First-principles data

| Formula | Space group | Case | Method | Remark | Substitution energy [eV] |
|---|---|---|---|---|---|
| HfTa3C4 | I4/mmm, No. 139 | vanadium substituting for Ta (site 1 of 2), 1 of 12 replaced | r2SCAN meta-GGA | - | 0.70 |
| Fe6Co5Pd | P-3m1 | Mn substituting for Co (site 3 of 3), 1 in 15 | PET-OMat-S (machine-learned potential) | - | 0.53 |
| Pt3Al | I4/mcm, No. 140 | Pb substituting for Al, 1 of 8 replaced | PET-OMat-S (machine-learned potential) | - | 2.75 |
| Sn3Ge5 | Cm, No. 8 | Sb substituting for Sn (site 3 of 3), 1 of 12 replaced | GGA-PBEsol | doubtful | 0.43 |
| RbFeS2 | Immm, No. 71 | Mn substituting for Fe, 1 of 8 replaced | r2SCAN meta-GGA | - | -0.34 |
| Pb7S2Te5 | P-1, No. 2 | Sb substituting for Pb (next to 6 Te), 1 of 14 replaced | PET-OMAD-S (machine-learned potential) | - | 0.77 |
| breyite (calcium metasilicate) | - | H substituting for O (site 1 of 9), 1 of 36 replaced | r2SCAN meta-GGA | doubtful: it includes the strain energy of another functional's geometry | 7.83 |
| Zr2RuGa8 | P4/mmm, No. 123 | In substituting for Ga (site 2 of 3), 1 of 32 replaced | r2SCAN meta-GGA | - | 0.37 |
| Ti3Pd4Ag | Pmma, No. 51 | Li substituting for Pd (site 2 of 2), 1 of 16 replaced | r2SCAN meta-GGA | - | 1.21 |
| Ta6Co7 | R-3m | Zn substituting for Co (6-fold site), 1 in 28 | r2SCAN meta-GGA | - | -0.14 |
| Ag4Mn3Te8 | R-3m, No. 166 | Bi substituting for Mn, 1 of 6 replaced | PET-OMat-S (machine-learned potential) | - | 0.41 |
| defect chalcopyrite HgAl2S4 | - | Zn substituting for Al (site 2 of 2), 1 of 16 replaced | GGA-PBEsol | - | 2.57 |
| VNi2Ga | I4/mmm, No. 139 | W substituting for vanadium, 1 of 8 replaced | GGA-PBEsol | - | 1.01 |
| Rh3AuZn4 | Pmmm, No. 47 | Li substituting for Zn (next to 4 Au and 4 Rh), 1 of 16 replaced | GGA-PBEsol | - | 0.03 |
| Ga6PAs5 | Pm, No. 6 | Te substituting for As (site 3 of 5), 1 of 10 replaced | GGA-PBEsol | doubtful | 0.84 |
| Rb3K2CuSb2 | R-3m, No. 166 | Ra substituting for Rb (next to 3 Cu, 4 K, 4 Rb and 3 Sb), 1 of 12 replaced | HSE06 hybrid DFT | doubtful | 0.46 |
| chalcopyrite zinc germanium arsenide | - | Pt substituting for Ge, 1 of 8 replaced | BEEF-vdW | doubtful: it includes the strain energy of another functional's geometry | 0.77 |
| RuCu3Al8 | Pm-3m, No. 221 | Li substituting for Cu, 1 of 6 replaced | rev-vdW-DF2 | doubtful: it includes the strain energy of another functional's geometry | 1.18 |
| Cs4Cu2SbBi | Amm2 | Mg substituting for Cu, 1 in 8 | r2SCAN meta-GGA | doubtful | 0.29 |
| cadmium silicon phosphide chalcopyrite | - | Ge substituting for Cd, 1 of 10 replaced | GGA-PBEsol | - | 1.59 |
| Nb2MoSe2Te4 | P3m1, No. 156 | Sb substituting for Te (site 3 of 4), 1 of 16 replaced | r²SCAN+SOC | doubtful: it includes the strain energy of another functional's geometry | 1.02 |
| cubic zinc sulphide | - | Ti substituting for Zn, 1 of 16 replaced | HSE06 hybrid DFT | doubtful: it includes the strain energy of another functional's geometry | -0.39 |
| Au3Cu2Ge | P4/mmm, No. 123 | Pb substituting for Ge, 1 of 4 replaced | r²SCAN-L | doubtful: it includes the strain energy of another functional's geometry | -0.30 |
| ScCuSnS3 | P21/m, No. 11 | Zn substituting for Cu, 1 of 6 replaced | SevenNet-0 (machine-learned potential) | - | -0.33 |
| Sr5Bi3 | P63/mcm, No. 193 | La substituting for Sr (14-fold site), 1 of 20 replaced | SevenNet-l3i5 (machine-learned potential) | - | 0.08 |
| SnSi5C6 | C222, No. 21 | B substituting for C (next to 4 Si), 1 of 12 replaced | MS1 | doubtful: it includes the strain energy of another functional's geometry | 1.99 |
| Ir2Rh7 | P-31m, No. 162 | Pt substituting for Ir, 1 of 6 replaced | GGA-PBEsol | - | 0.08 |
| Cu2AlTeSe2 | Cm | N substituting for Te, 1 in 6 | HSE06 hybrid DFT | doubtful: it includes the strain energy of another functional's geometry | 1.91 |
| Nb2WSi3C6 | P3m1, No. 156 | Ge substituting for C (site 1 of 6), 1 of 24 replaced | GGA-PBEsol | - | 3.10 |
| TiPt4Se10 | P-3m1, No. 164 | Ga substituting for Pt (site 1 of 2), 1 of 12 replaced | r²SCAN+D3(BJ)-ATM | doubtful: it includes the strain energy of another functional's geometry | -0.14 |
| Ti2W | P-3m1 | Ta substituting for Ti, 1 in 36 | PET-OMat-S (machine-learned potential) | - | 0.00 |
| Mg2ScBiO6 | R3, No. 146 | Hf substituting for Sc, 1 of 7 replaced | r2SCAN meta-GGA | doubtful | -0.29 |